First-principles data

crystal & system & method & remark & result \\
\hline
aqueous cleavage of the Ge-Si bond of GeH2-Si on an edge of a ten-atom cage cut from silicon and capped with H, as on a (100) face, with Si elsewhere (a cluster model of SiGe) by water & +3 explicit H2O, pure H2O, direct, no adduct & ωB97M-V/SMD//B3LYP-D4 & this method missed its lab check; no saddle was found, so a constrained structure stands in for it & Gibbs energy of the first transition state relative to the separated reactants (Ge-O forms and Ge-Si breaks, 25 °C) 172.8 kJ/mol \\
the aqueous cleavage of the Si-Ge bond of SiF3-Ge(GeH3)3 (a cluster model of SiGe) by HF & 3 further explicit waters, etchant at 1 mol/L, associative path & PBE0-D3(BJ)/SMD//B3LYP-D4 & this method missed its lab check; in ωB97M-V/SMD it lies below a neighboring minimum, so is no barrier from that side & Gibbs energy of the first transition state relative to the separated reactants (Si-F forms and H transfer, 25 °C) 33.6 kJ/mol \\
cleavage of the Si–Br bond in the Si(SiH$_3$)$_3$–Br cluster model of halogen-etched silicon by HF$_2$⁻ in aqueous solution & extra explicit waters: 4, etchant: 1 M, mechanism: associative & r2SCAN-D4/SMD//B3LYP-D4 & this method missed its lab check; no saddle was found, so a constrained structure stands in for it; in ωB97M-V/SMD it lies below a neighboring minimum, so is no barrier from that side & Gibbs energy of the first transition state relative to the separated reactants (Si-F forms, 25 °C) 23.2 kJ/mol \\
Si-Si bond oxidation in an aqueous medium with ClO⁻ as the oxidant (silicon represented by a SiH$_2$F-SiH$_3$ cluster) & 1 M etchant, +3 explicit H2O, multi-step oxidation & r2SCAN-D4/SMD//B3LYP-D4 & this method missed its lab check; no saddle was found, so a constrained structure stands in for it & Gibbs energy of the first transition state relative to the separated reactants (Si-O forms, 25 °C) 38.3 kJ/mol \\
HF$_2$⁻-induced Si–Si cleavage of Si(SiH$_3$)F$_2$-SiH$_3$ in water (cluster model for Si) & associative path, 1 extra explicit water, 1 M etchant & PBE0-D3(BJ)/SMD//B3LYP-D4 & this method missed its lab check; no saddle was found, so a constrained structure stands in for it; in ωB97M-V/SMD it lies below a neighboring minimum, so is no barrier from that side; with so few waters the separated reactants lie too high, so the etchant seems too reactive & Gibbs energy of the first transition state relative to the separated reactants (Si-F forms and H transfer, 25 °C) 31.5 kJ/mol \\
reaction of Al(OH)F(H$_2$O)–OAl(OH)$_2$(H$_2$O) (model compound for Al$_2$O$_3$) with HF and the H$_3$O⁺ ion that cleaves the Al–O linkage in water & with 3 extra waters treated explicitly, 1 mol L⁻¹ preassembled etchant, metal first coordinates the incoming group & ωB97M-V/C-PCM//B3LYP-D4 & this method missed its lab check; includes the metal's uptake of water; the metal may hold too few waters; forms with a further bridge, which can be much lower, were left out & Gibbs energy of the first transition state relative to the separated reactants (Al-F forms, 25 °C) -68.4 kJ/mol; Gibbs energy of the intermediate relative to the separated reactants (with the bond whole and a new group other than water on the metal, 25 °C) -127.7 kJ/mol; Gibbs energy of the second transition state relative to the separated reactants (Al-O breaks, 25 °C) -90.6 kJ/mol; Gibbs energy of the product complex relative to the separated reactants (25 °C) -109.3 kJ/mol \\
Ge–O bond cleavage by F⁻ in the germanium silicate cluster model GeF$_3$-OSi(OH)$_3$ in aqueous solution & extra explicit waters: 3, etchant: 1 M, mechanism: associative & ωB97M-V/SMD//B3LYP-D4 & this method missed its lab check; no saddle was found, so a constrained structure stands in for it; in ωB97M-V/SMD it lies below a neighboring minimum, so is no barrier from that side & Gibbs energy of the first transition state relative to the separated reactants (Ge-F forms, 25 °C) 8.9 kJ/mol \\
Si-O hydrolysis step in acidic wet etching of low-k OSG (modeled by the Si(CH$_3$)(OH)$_2$-OH cluster) with aqueous H$_3$O⁺ & extra explicit waters: 3, etchant: 1 M, mechanism: associative & PBE0-D3(BJ)/SMD//B3LYP-D4 & this method missed its lab check; in ωB97M-V/SMD it lies below a neighboring minimum, so is no barrier from that side; probably too high, as the hydronium must stay beside the bond & Gibbs energy of the first transition state relative to the separated reactants (Si-O forms and H transfer, 25 °C) 72.4 kJ/mol; Gibbs energy of the second transition state relative to the separated reactants (Si-O breaks and H transfer, 25 °C) 69.3 kJ/mol \\